Simulation summary

LuGa2AlO6 (R-3)
functional: r2SCAN
formation energy per atom: -2.70 eV/atom

WMoIrPt (Pmmm)
functional: MS2
remark: doubtful: it includes the strain energy of another functional's geometry
formation energy per atom: -0.30 eV/atom

CsAlBiH (P3m1)
functional: PET-MAD-S 1.6 (machine-learned potential)
formation energy per atom: -0.39 eV/atom

Zr2Pt2GaBi (I-42d)
functional: r2SCAN
formation energy per atom: -1.00 eV/atom

Ti4AuSnC2 (P-6m2)
functional: MS-B86bl
formation energy per atom: -0.75 eV/atom

ordered BiSbS1.5Te1.5 (R-3m)
functional: optB88-vdW
remark: doubtful: it includes the strain energy of another functional's geometry
formation energy per atom: -0.30 eV/atom

kagome-staircase Ni3V2O8
functional: r2SCAN+rVV10
formation energy per atom: -2.01 eV/atom

AlIn5P6 (P-31m)
functional: r2SCAN
formation energy per atom: -0.07 eV/atom

SrLa2S2F4 (I4/mmm)
functional: BLYP
formation energy per atom: -3.50 eV/atom

AgCNS (R3m)
functional: r2SCAN
formation energy per atom: 0.20 eV/atom
experiment: AgCNS (C2/c): formation enthalpy = 21 kcal/mol

In5PSb4 (R3m)
functional: r2SCAN+SOC
formation energy per atom: -0.23 eV/atom

MoPtZn (P4mm)
functional: r2SCAN
formation energy per atom: -0.22 eV/atom